DFT results

* amorphous SiO2 with 4.1 OH per nm², C atom (in C11H24N3Zr; bonded to 3 H and N; C-N 1.47 Å; one of 4 alike) of reacted ZrCp(NMe2)3 (turned into C11H24N3Zr (with H from the slab, on O)), coverage 0.69 per nm²: PBEsol ΔSCF on r2SCAN+rVV10 geometries (remark: not checked against measurements; one small patch, and a learned potential made the glass; the surface is metastable, as it has a lower form; other products may be lower) C 1s core-level shift relative to C bonded to 3 H and N in gas-phase ZrCp(NMe2)3 -0.13 eV
* SiO2 on Si(110), O atom (bonded to 2 Si at 1.61 to 1.62 Å with an angle of 126°; 2.0 Å from the defect's centre; 5.3 Å into the amorphous SiO2 from the interface) at a Si dangling bond (backed by three O) with added F (charge 0; 4.6 Å into the amorphous SiO2 from the interface) in a stack: HSE06 (remark: one small model of the interface) ground-state IAO charge of O -0.92 e
* the reaction IrCp(CO)2* → Ir(cyclo[CCHCHCHCH])(CO)2* + H* on Ir(211) precovered with 7.7 NH per nm², 1.82 nm² cell: RPBE//rev-vdW-DF2 barrier height from the adsorbed reactant to the transition state 1.05 eV, E_a,app (from the gas-phase reactant) 0.88 eV, change in apparent activation energy relative to the clean surface, both measured from the gas phase 2.89 eV
* attack of two HF on the Si–N bond of Si(OSiH₃)₂(NH₂)–NHSiH₃ (SiON cluster model) in water, 3 further explicit waters, etchant at 1 mol/L, its parts already together, associative path: r2SCAN-D4/SMD//B3LYP-D4 (remark: this method missed its lab check; probably overstates the barrier, as another protonated group would leave first; rough, as its top isn't a saddle; ωB97M-V's Si-N barriers are far below those from measured etch rates) Gibbs free energy of activation ΔG‡ at 25 °C for the greatest climb from the reactants or any previously reached minimum 26.0 kJ mol⁻¹, log10 of the Eyring rate constant per bond (s⁻¹) at 25 °C and 1 M preassociated etchant 8.2
* a-GaZnO (Ga:Zn = 2:1), O atom (bonded to 2 Ga and 2 Zn; to 2 Ga and 1 Zn without the defect; 2.57 Å from the defect) at an O vacancy with one H 3.6 Å away (charge -1; as H on metal; the missing O was bonded to 2 Ga and 1 Zn; the metals nearest to the vacant site are Ga at 1.5 Å, Ga at 1.6 Å, Zn at 2.1 Å, Ga at 3.2 Å and Ga at 3.2 Å): r2SCAN (remark: such values missed their lab check; a learned potential made the glass; metals trap two of the electrons; includes a lasting rearrangement of the glass) C_Q (e²qQ/h) of ¹⁷O 4.92 MHz, electric field gradient asymmetry parameter 0.69
* CH₂N* → HCN* + H* step on the (101) face of Al/Cu-terminated θ-CuAl₂: rev-vdW-DF2 (remark: not checked against measurements) reaction energy for separately adsorbed reactants and products 0.42 eV
* RhAl (Pm-3m), In migration by the vacancy mechanism, on Al's site, paired with a vacancy of Al, rich limits set by the pure elements or spontaneous vacancies, ignoring other compounds: r2SCAN (remark: this method missed its lab check; diffusion in real samples may be far faster) Rh-rich activation energy for diffusion via equilibrium vacancies 2.08 eV, Al-rich activation energy for diffusion via equilibrium vacancies 3.87 eV
* non-crystalline In–Ga–Zn oxide with [In]:[Ga]:[Zn] = 5:1:6, O atom (bonded to 3 In and 1 Zn at 2.00 to 2.23 Å), defect-free, quenched sample 7: LAK on r2SCAN geometries (remark: such values missed their lab check; a learned potential made the glass) C_Q (e²qQ/h) of ¹⁷O 2.02 MHz
* (Ca, W):Hf₀.₅Zr₀.₅O₂, antipolar orthorhombic Pbca, Ca/(all cations) = 3.12%, W/(all cations) = 3.12%, stress-free, one quasi-random Hf15Zr15CaWO64 cell: LDA (remark: not checked against measurements) shortest axis of the pseudocubic unit cell 4.970 angstrom, middle pseudocubic lattice parameter 5.021 angstrom, largest of the three pseudocubic cell lengths 5.193 angstrom
* otherwise H-covered Si(110), band of the bend of SiH bonded to Ge and two Si (4 modes per cell) at the reacting site after the step Si2H6(g) → Si2H5* + H* (at two bonded surface atoms (bare Si and bare Ge)), 1.3 nm² cell: r2SCAN+rVV10 (remark: the product may have lower forms) min. harmonic freq. in the band 625 1/cm, harmonic wavenumber of the highest mode in the band 636 1/cm
* Ta₄N₅ (I4/m, #87), Os diffusing interstitially: r2SCAN Bader charge of Os in the lowest-energy configuration 0.91 e, magnetic moment of the osmium atom in the minimum-energy configuration 0 μ_B, relaxation volume in the lowest-energy state 6.1 Å^3, closest Os-N contact in the lowest-energy structure 2.18 angstrom
* amorphous In-Ga-Zn oxide (In:Ga:Zn = 5:1:3), O atom (bonded to 2 In and 2 Zn; 2.54 Å from the defect) at interstitial H (charge +1; as a hydroxyl; nearest metals Zn at 2.4 Å, Zn at 2.5 Å, Zn at 2.5 Å, In at 2.6 Å and In at 2.7 Å): r2SCAN (remark: not checked against measurements; a learned potential made the glass; the structure isn't a minimum in HSE06; includes a lasting rearrangement of the glass; without the cell's charged background, about 0.2 eV higher per unit of positive charge; with the core hole its sign may differ) initial-state O 1s core-level binding energy shift relative to the O average in the defect-free film 0.09 eV, initial-state O 1s core-level shift (CLS) from the same atom's binding energy in the pristine structure -0.04 eV
* corundum (Al₂O₃), La_Al–Oᵢ center, charge +1, spin 1/2, about C1 symmetry, nucleus: La with 11 O at 2.12 to 3.04 Å, part of the defect, 2.56 Å from the atom with the most spin: HSE06 (remark: the isotropic part lacks core polarization) isotropic part of the ¹³⁹La hyperfine tensor -22.0 MHz, anisotropic ¹³⁹La hyperfine coupling constant b (A∥ = a + 2b) -1.15 MHz
* antiferrodistortive SrTiO₃, Ir_Ti defect, charge +1, spin 1, about C1 symmetry, nucleus: Ti with 6 O at 1.86 to 2.11 Å, 3.99 Å from the atom with the most spin, mean of 2 alike: DD-PBE0 on HSE06 geometries (remark: some of the distortion may be the host's own) Voronoi spin population of the atom -0.001 electrons
* [Cr(C₄H₃O₆)(H₂O)₃]⁰(aq), octahedral, quartet, ligand bound by 1 alcohol O and 2 carboxyl O, protonated at alcohol O; ligand, in any protonation state: L-tartrate: B3LYP-D4/C-PCM with 12 explicit outer waters mean interatomic distance from Cr to the ligand's alcoholic O 1.910 angstrom, ⟨r(Cr–O_carboxyl)⟩ 1.972 angstrom, average Cr–O_w bond distance 2.034 angstrom, n_HB donated to outer-shell waters 6, number of HOH···solute hydrogen bonds from the outer waters 6
* surface dissociation step SiI₃* + * → SiI₂* + I* on Si/Ti-terminated Ti₅Si₃(0001): harmonic transition-state theory on r2SCAN+rVV10//rev-vdW-DF2 (remark: the same calculation in rev-vdW-DF2 missed its lab check on barriers; run without spin, with rev-vdW-DF2's change with spin added; the program warned about an electronic state; the barrier may be far too high, as the path may not begin at the reactant's lowest pose; no saddle, as the path falls straight to the products; further bonds break past the saddle) log10 of the forward rate coefficient in s⁻¹ at 200 °C 7.9, log10 of the forward rate coefficient in s⁻¹ at 300 °C 8.8, log10 of the forward rate coefficient in s⁻¹ at 400 °C 9.5, log10 of the reverse rate constant in s⁻¹ at 300 °C, per site at unit coverages -4.4